With AM05, we obtain for the wurtzite aluminium phosphide(10-10) surface (P6_3mc) (thickness t = 16.7 Å) an ionization energy of 5.45 eV.

Calculations on the (010) face of CaMgC4 (calcium magnesium carbide) (Cm) (thickness t = 5.5 Å) with HSE06@PBE yield an ionization energy of 6.61 eV.

With r²SCAN, we obtain for the BaBiO2Cl(100) surface (Cmcm) (thickness t = 5.8 Å) an ionization energy of 6.45 eV.

With rSCAN, we obtain for an ultrathin sheet of WSSe (P-3m1) (layer count 3) (remark: doubtful) an ionization energy of 5.43 eV.

Calculations on the vacancy-ordered double perovskite cesium tin(IV) bromide(111) surface (Fm-3m) (thickness t = 18.7 Å) with vdW-DF-cx yield an ionization energy of 6.01 eV.

Calculations on the (11-20) surface of LiCoO2 (P63mc) (5.7 Å film) with revTPSS yield an ionization energy of 4.68 eV.

With r²SCAN+D3(BJ), we obtain for the (11-20) surface of BeSiP2 (R3m) (9.0 Å film) an ionization energy of 5.52 eV.

Calculations on a sheet of GeS with PBE0@PBE yield an ionization energy of 5.94 eV.

Calculations on the scheelite strontium tungsten oxide(001) surface (I4_1/a) (thickness t = 8.9 Å) with GGA-PBEsol yield an ionization energy of 7.27 eV.

Calculations on the (11-20) face of aluminium oxide (Al2O3) (R3m) (thickness t = 6.0 Å) with DFT-LDA yield an ionization energy of 7.12 eV.

Calculations on the (001) face of magnesium metagermanate (MgGeO3) (C2/m) (thickness t = 18.7 Å) with HSE06@PBE yield an ionization energy of 7.79 eV.

Calculations on the (11-20) face of AlGaMgO4 (aluminum gallium magnesium oxide) (R3m) (thickness t = 4.8 Å) with HSEsol yield an ionization energy of 7.69 eV.

Calculations on the (11-20) surface of CuPt-ordered Ga2AsSb (R3m) (8.3 Å film) with revPBE yield an ionization energy of 4.51 eV.

With HSE06@PBE, we obtain for the LiAsSe2(110) surface (C2/m) (thickness t = 5.4 Å) an ionization energy of 5.27 eV.

With r²SCAN, we obtain for the ordered Mg0.5Zn0.5Se(11-20) surface (P3m1) (thickness t = 10.4 Å) an ionization energy of 6.22 eV.

Calculations on the (110) face of RhTaO4 (rhodium tantalum oxide) (I4_1md) (thickness t = 4.7 Å) with BLYP yield an ionization energy of 6.98 eV.